Computed values

Compound; Symmetry; System; Theory; Remark; Equilibrium activation energy for diffusion by the N vacancy mechanism, relative to its most stable site (Nb-rich limit) [eV]; Equilibrium activation energy for diffusion by the N vacancy mechanism, relative to its most stable site (N-rich limit) [eV]
NbN; P-6m2; dissolved Rh, rich limits set by the pure elements or spontaneous vacancies, ignoring other compounds; PBEsol on r2SCAN geometries; "the same calculation in r2SCAN missed its lab check; this route is in doubt"; 6.82; 14.80